formula  symmetry  theory  remark  ΔE_mix vs. Pm-3m LiCu3 and Pm-3m LiNi3 [meV per atom]
Li2Cu3Ni3  Fmmm  r²SCAN  doubtful: the cell and its end members may not have kept one structure  28.43